{"compound": "reaction [Ti(OH)4(H2O)2] + C8H6O4 ⇌ [Ti(C8H5O4)(OH)3(H2O)2] + H2O in aqueous solution", "system": "ligand, in any protonation state: phthalate", "method": "PBE0-D3(BJ)/SMD//B3LYP-D4 with no outer waters", "remark": "not checked against measurements, and ωB97M-V/SMD's mean absolute error on binding constants is 8.1 log units", "base-10 logarithm of the equilibrium constant at 25 °C": 6.2}
{"compound": "CCHC(O)CHCC on the (110) surface of molybdenum", "method": "r²SCAN+rVV10//rev-vdW-DF2", "remark": "the same calculation in rev-vdW-DF2 missed its lab check", "formation energy relative to CH4(g), H2O(g) and H2(g) [eV]": 5.52}